Co_1 on clean RuAl(110) | rev-vdW-DF2 | nearest Ru neighbor distance at the minimum-energy binding site 2.31 Å | height above the topmost atom of the clean surface at the most stable adsorption site 1.64 Å | net Bader charge at the lowest-energy adsorption site -0.23 e | absolute value of the Hirshfeld-projected spin moment on the adatom, most stable site 1.94 μB
single copper adatom on Ru(0001) whose surface layer is a quarter Bi | DFT-PBEsol (remark: the clean slab's structure differs between functionals; the added element's arrangement is assumed) | nearest Ru neighbor distance at the minimum-energy binding site 2.52 Å | height above the topmost atom of the clean surface at the most stable adsorption site 0.97 Å | net Bader charge at the lowest-energy adsorption site -0.02 e | absolute value of the Hirshfeld-projected spin moment on the adatom, most stable site 0.00 μB